Simulation summary

Formula & Space group & System & Theory & Remark & Result \\
\hline
SrZnC$_{2}$O$_{6}$ & R-3, no. 148 & - & r2SCAN+D3(BJ)-ATM & - & hole mass (harmonic mean over directions) 2.694 m_e \\
Pt$_{4}$CoAl$_{5}$ & P4/mmm, no. 123 & strained +4.5% in shear between [001] and [100] & BLYP & - & net magnetic moment 0.1 μB per atom \\
Pt$_{4}$NiCd & P4/mmm, no. 123 & - & MACE-MPA-0 (machine-learned potential) & - & elastic constant C44 82.43 GPa; Poisson's ratio (Hill average) 0.351; longitudinal speed of sound in a polycrystal 4.129 km/s; transverse speed of sound in a polycrystal 1.981 km/s; elastic Debye temperature 266.0 K \\
caesium manganese bromide & P6$_{3}$/mmc, no. 194 & ε$_{biax}$ = -2% in the (0001) plane & PBEsol+DMFT & not the ground state & largest lasting moment of a d shell in the paramagnet 4.844 μB; largest instantaneous moment of a d shell 4.860 μB \\
LuBiC$_{3}$N$_{6}$ & R3, no. 146 & ε$_{biax}$ = -2% in the (0001) plane & HLE16 & - & mean electron effective mass 1.17 electron masses \\
niobium(IV) telluride & P6$_{3}$/mmc, no. 194 & - & SevenNet-l3i5 (machine-learned potential) & doubtful: it includes the strain energy of another functional's geometry & formation energy -0.4 eV per atom \\
Al$_{4}$Si$_{2}$SeS & P1, no. 1 & - & HLE16 & - & mean electron effective mass 0.29 electron masses \\
Na2ScBiSe2S2 & P2/m & +0.5% biaxial strain in the (001) plane & LC-ωPBE & - & calculated smallest direct gap 7.030 eV; median energy of the optical transitions 10.08 eV \\
CuGaCl$_{4}$ & I-4, no. 82 & - & GGA-PBEsol & - & calculated band gap 1.9 eV \\
Mn$_{3}$Cu & Pmmn, no. 59 & - & GGA-PBEsol & doubtful & calculated band gap 0.0 eV \\
ordered AlP$_{0.5}$Sb$_{0.5}$ & I-42d, no. 122 & uniaxial [100] strain of -2.4% & HSE06 & - & volume 24 Å³ per atom \\
zeta′-Au$_{5}$Sn & - & strained +4.5% in shear between [0001] and [1-100] & r²SCAN & - & mean distance to the nearest neighbour 2.899 Å; shortest distance from Sn to its first shell of neighbours 2.922 Å; longest distance from Sn to its first shell of neighbours 3.035 Å \\